{"formula": "W2NiP3", "sg": "C2/m", "xc": "r²SCAN", "hyperbolic bandwidth [eV]": 0.00, "CIELAB chroma C*ab": 3, "CIELAB lightness": 76.5, "a* (CIE 1976 L*a*b*)": -1, "b* component in CIE L*a*b* color space": 3, "plasma energy (minimum over polarisation directions) [eV]": 2.33}
{"formula": "BiIn2Te3", "sg": "Immm", "xc": "r2SCAN+rVV10", "hyperbolic bandwidth [eV]": 0.00, "CIELAB chroma C*ab": 5, "CIELAB lightness": 82, "a* (CIE 1976 L*a*b*)": 3, "b* component in CIE L*a*b* color space": -4, "plasma energy (minimum over polarisation directions) [eV]": 3.99}
{"formula": "Y2InGe2", "sg": "#127", "xc": "r²SCAN", "hyperbolic bandwidth [eV]": 0.00, "CIELAB chroma C*ab": 6, "CIELAB lightness": 77, "a* (CIE 1976 L*a*b*)": 6, "b* component in CIE L*a*b* color space": -1, "plasma energy (minimum over polarisation directions) [eV]": 3.43}
{"formula": "BiIrO4", "sg": "#14", "xc": "r²SCAN", "hyperbolic bandwidth [eV]": 0.00, "CIELAB chroma C*ab": 7, "CIELAB lightness": 50, "a* (CIE 1976 L*a*b*)": 1, "b* component in CIE L*a*b* color space": -7, "plasma energy (minimum over polarisation directions) [eV]": 0.89}
{"formula": "Mn5SiB2", "sg": "I4/mcm", "xc": "r²SCAN", "hyperbolic bandwidth [eV]": 0.00, "CIELAB chroma C*ab": 7, "CIELAB lightness": 79.5, "a* (CIE 1976 L*a*b*)": 0.00, "b* component in CIE L*a*b* color space": 7, "Ep,mid/Ep,max of the three principal plasma energies": 0.86}
{"formula": "Y4Si3", "sg": "#220", "xc": "r²SCAN", "hyperbolic bandwidth [eV]": 0.00, "CIELAB chroma C*ab": 9, "CIELAB lightness": 74, "a* (CIE 1976 L*a*b*)": 0.00, "b* component in CIE L*a*b* color space": 9, "solar absorptivity of a planar surface [%]": 50}
{"formula": "Y3MgIn2", "sg": "#65", "xc": "r²SCAN", "hyperbolic bandwidth [eV]": 0.00, "CIELAB chroma C*ab": 1, "CIELAB lightness": 81, "a* (CIE 1976 L*a*b*)": 0.00, "b* component in CIE L*a*b* color space": 1, "plasma energy (minimum over polarisation directions) [eV]": 2.22}
{"formula": "Ca3Cu2Ge3", "sg": "#63", "xc": "r²SCAN", "hyperbolic bandwidth [eV]": 0.00, "CIELAB chroma C*ab": 3, "CIELAB lightness": 74, "a* (CIE 1976 L*a*b*)": 2, "b* component in CIE L*a*b* color space": -2, "plasma energy (minimum over polarisation directions) [eV]": 2.79}
{"formula": "Ti3Au", "sg": "Cmcm", "xc": "r²SCAN", "hyperbolic bandwidth [eV]": 0.00, "CIELAB chroma C*ab": 3, "CIELAB lightness": 78, "a* (CIE 1976 L*a*b*)": 2, "b* component in CIE L*a*b* color space": 2, "plasma energy (minimum over polarisation directions) [eV]": 1.72}
{"formula": "Sc4GaS3", "sg": "I4/mmm", "xc": "r²SCAN", "hyperbolic bandwidth [eV]": 0.00, "CIELAB chroma C*ab": 6, "CIELAB lightness": 71.3, "a* (CIE 1976 L*a*b*)": 1, "b* component in CIE L*a*b* color space": 6, "plasma energy (minimum over polarisation directions) [eV]": 3.13}
{"formula": "BiIn4Te3", "sg": "#139", "xc": "r2SCAN+rVV10", "hyperbolic bandwidth [eV]": 0.00, "CIELAB chroma C*ab": 7, "CIELAB lightness": 78, "a* (CIE 1976 L*a*b*)": -1, "b* component in CIE L*a*b* color space": -7, "plasma energy (minimum over polarisation directions) [eV]": 5.85}
{"formula": "AlTi4N3", "sg": "#194", "xc": "r²SCAN", "hyperbolic bandwidth [eV]": 0.00, "CIELAB chroma C*ab": 10, "CIELAB lightness": 84, "a* (CIE 1976 L*a*b*)": -1, "b* component in CIE L*a*b* color space": 10, "plasma energy (minimum over polarisation directions) [eV]": 1.66}
{"formula": "ScIn", "sg": "#123", "xc": "r²SCAN", "hyperbolic bandwidth [eV]": 0.00, "CIELAB chroma C*ab": 2, "CIELAB lightness": 75, "a* (CIE 1976 L*a*b*)": -1, "b* component in CIE L*a*b* color space": -2, "plasma energy (minimum over polarisation directions) [eV]": 3.81}
{"formula": "Ti3PtN", "sg": "#63", "xc": "r2SCAN+rVV10", "hyperbolic bandwidth [eV]": 0.00, "CIELAB chroma C*ab": 8, "CIELAB lightness": 79, "a* (CIE 1976 L*a*b*)": -1, "b* component in CIE L*a*b* color space": 8, "plasma energy (minimum over polarisation directions) [eV]": 2.37}
{"formula": "Zr2GeAs3", "sg": "#115", "xc": "r²SCAN", "hyperbolic bandwidth [eV]": 0.00, "CIELAB chroma C*ab": 4, "CIELAB lightness": 75, "a* (CIE 1976 L*a*b*)": -2, "b* component in CIE L*a*b* color space": -3, "plasma energy (minimum over polarisation directions) [eV]": 1.79}
{"formula": "IrGa2", "sg": "#63", "xc": "r2SCAN+rVV10", "hyperbolic bandwidth [eV]": 0.41, "CIELAB chroma C*ab": 2, "CIELAB lightness": 71, "a* (CIE 1976 L*a*b*)": 1, "b* component in CIE L*a*b* color space": -1, "plasma energy (minimum over polarisation directions) [eV]": 2.55}
{"formula": "Mg2ZrSn", "sg": "#123", "xc": "r²SCAN", "hyperbolic bandwidth [eV]": 0.00, "CIELAB chroma C*ab": 4, "CIELAB lightness": 75, "a* (CIE 1976 L*a*b*)": 2, "b* component in CIE L*a*b* color space": 3, "plasma energy (minimum over polarisation directions) [eV]": 4.09}
{"formula": "NbIrGe", "sg": "#62", "xc": "r²SCAN", "hyperbolic bandwidth [eV]": 0.00, "CIELAB chroma C*ab": 3, "CIELAB lightness": 79, "a* (CIE 1976 L*a*b*)": -1, "b* component in CIE L*a*b* color space": 3, "plasma energy (minimum over polarisation directions) [eV]": 1.54}
{"formula": "Ti4MnBi2", "sg": "#140", "xc": "r2SCAN+rVV10", "hyperbolic bandwidth [eV]": 0.00, "CIELAB chroma C*ab": 2, "CIELAB lightness": 77, "a* (CIE 1976 L*a*b*)": 2, "b* component in CIE L*a*b* color space": 1, "plasma energy (minimum over polarisation directions) [eV]": 1.09}
{"formula": "PdAuO2", "sg": "#12", "xc": "r²SCAN", "hyperbolic bandwidth [eV]": 0.00, "CIELAB chroma C*ab": 10, "CIELAB lightness": 66, "a* (CIE 1976 L*a*b*)": 1, "b* component in CIE L*a*b* color space": 10, "solar absorptivity of a planar surface [%]": 61}
{"formula": "Sc4GeS2", "sg": "R-3m", "xc": "r2SCAN+rVV10", "hyperbolic bandwidth [eV]": 0.00, "CIELAB chroma C*ab": 7, "CIELAB lightness": 73, "a* (CIE 1976 L*a*b*)": 2, "b* component in CIE L*a*b* color space": 7, "plasma energy (minimum over polarisation directions) [eV]": 1.70}
{"formula": "Ti8C3N4", "sg": "P4332", "xc": "r2SCAN+rVV10", "hyperbolic bandwidth [eV]": 0.00, "CIELAB chroma C*ab": 12, "CIELAB lightness": 74, "a* (CIE 1976 L*a*b*)": 7, "b* component in CIE L*a*b* color space": 10, "plasma energy (minimum over polarisation directions) [eV]": 2.00}
{"formula": "Ti3Si2", "sg": "#127", "xc": "r²SCAN", "hyperbolic bandwidth [eV]": 0.00, "CIELAB chroma C*ab": 3, "CIELAB lightness": 75, "a* (CIE 1976 L*a*b*)": 3, "b* component in CIE L*a*b* color space": 1, "plasma energy (minimum over polarisation directions) [eV]": 2.94}
{"formula": "La3B2N4", "sg": "#71", "xc": "r²SCAN", "hyperbolic bandwidth [eV]": 0.08, "CIELAB chroma C*ab": 3, "CIELAB lightness": 53, "a* (CIE 1976 L*a*b*)": -2, "b* component in CIE L*a*b* color space": -2, "plasma energy (minimum over polarisation directions) [eV]": 1.83}